{"compound": "Cd5Sn", "space_group": "R32", "method": "DFT-PBEsol", "cell parameter a [Å]": 5.325, "c-axis lattice parameter [Å]": 16.36}
{"compound": "Ga2NP", "space_group": "R3m", "system": "N-site S, 1 of 7 replaced", "method": "DFT (LDA)", "remark": "doubtful: it includes the strain energy of another functional's geometry", "substitution energy [eV]": -0.8}
{"compound": "ordered PbTe0.25S0.75", "space_group": "Pm-3m", "method": "PET-OMAD-S (machine-learned potential)", "formation energy per atom [eV/atom]": -0.4}
{"compound": "InGa2As3", "space_group": "Imm2", "system": "(010) facet, 18.7 Å slab", "method": "SCAN", "remark": "doubtful: it includes the strain energy of another functional's geometry", "surface energy per unit area [J/m2]": 0.7}
{"compound": "WSiO4", "space_group": "I41md", "system": "(110) facet, 8.7 Å slab", "method": "RPBE", "ionization potential (IP) [eV]": 4.6}
{"compound": "LaCu2InO4", "space_group": "P-1", "system": "In-site Hg, 1 of 4 replaced", "method": "DFT-PBE", "remark": "doubtful: it relaxed to a cell whose proportions differ from the given one's by over 8%", "net μ_spin per cell [μB]": 1, "max. atomic spin moment ms [μB]": 0.113}
{"compound": "AgAlSSe", "space_group": "Cc", "system": "(010) surface, 8.3 Å film", "method": "DFT-PBE", "mean NN distance [Å]": 2.369, "slab thickness d between the centres of the outermost atoms [Å]": 7.413, "closest atom–atom distance [Å]": 2.258}
{"compound": "yttrium sesquioxide", "space_group": "Pccn", "system": "(010) facet, 18.2 Å slab", "measured": "bulk Y2O3 (Ia-3): band gap = 5.6 eV (approximate value)", "method": "DFT-r2SCAN", "calculated bandgap energy [eV]": 2.4}
{"compound": "Mg2PBr", "space_group": "R3m", "system": "(11-20) facet, 8.5 Å slab", "method": "HSE06@PBE", "conduction band minimum below the vacuum level [eV]": 3.8}
{"compound": "YHg", "space_group": "Pm-3m", "method": "DFT-r2SCAN", "average DOS within approximately ±0.4 eV of the Fermi level [states/eV per atom]": 0.769}
{"compound": "Y3Sc4InN8", "space_group": "Pmmm", "system": "neutral Y vacancy (site 2 of 3), 32-atom cell, from the pure elements", "method": "DFT-PBEsol", "formation energy [eV]": 9.3}
{"compound": "MgSn3O4", "space_group": "Pmm2", "system": "two-dimensional crystal, layer count 2", "method": "revTPSS", "remark": "doubtful", "conduction band minimum below the vacuum level [eV]": 3.8}
{"compound": "ordered PdGe0.5Si0.5", "space_group": "Pmn21", "system": "(100) facet, 7.0 Å slab", "method": "DFT-PBE", "average DOS within approximately ±0.2 eV of the Fermi level [states/eV per atom]": 0.349}
{"compound": "AuSn4", "space_group": "C2/c", "system": "neutral Au-site vacancy, 30-site supercell, μ_Au at the Au-rich limit", "method": "DFT-r2SCAN", "formation energy [eV]": 0.9}
{"compound": "bcc elemental iron", "system": "(001) facet, 7.0 Å slab", "method": "DFT-PBE", "net spin moment [μ_B/atom]": 2.6}
{"compound": "Y4HfTi2SnO14", "space_group": "C2/m", "method": "TPSS", "energy of mixing ΔE_mix (reference states: Y4Ti3SnO14 and Y4Hf3SnO14, both in space group R-3m) [meV atom⁻¹]": 1.091}
{"compound": "WMoSe4", "space_group": "P-3m1", "system": "Bi substituting for W, 25% Bi", "method": "DFT-r2SCAN", "calculated energy of the lowest unoccupied state relative to the highest occupied state [eV]": 0.000}
{"compound": "LaIrP", "space_group": "I41md", "system": "(110) facet, 4.4 Å slab", "method": "DFT-PBEsol", "average DOS within approximately ±0.2 eV of the Fermi level [states/eV per atom]": 0.571}
{"compound": "YInTeSe", "space_group": "R3m", "system": "neutral Y antisite on the In site, 28-atom supercell", "method": "DFT (LDA)", "calculated widest band gap in the vicinity of the Fermi level [eV]": 0.227, "calculated energy of the lowest unoccupied state relative to the highest occupied state [eV]": 0.000}
{"compound": "CsCuCl2Br", "space_group": "Cmcm", "system": "(100) surface, 10.8 Å film", "method": "DFT-PBE", "work function φ [eV]": 5.4}
{"compound": "Al4TeSeS2", "system": "sheet", "method": "DFT-r2SCAN", "remark": "doubtful", "conduction band minimum below the vacuum level [eV]": 3.8}
{"compound": "CdTiCl6", "system": "Ti-site Hf in a sheet, 1 of 4 replaced", "method": "DFT-r2SCAN", "ionization potential (IP) [eV]": 8.2}
{"compound": "TlGaSSe", "system": "sheet", "method": "DFT-PBE", "remark": "doubtful", "ionization potential (IP) [eV]": 5.2}
{"compound": "ordered In0.5Al0.5As0.5Sb0.5", "space_group": "R3m", "system": "(11-20) facet, 6.6 Å slab", "method": "PET-OMat-S (machine-learned potential)", "surface energy per unit area [J/m2]": 0.5}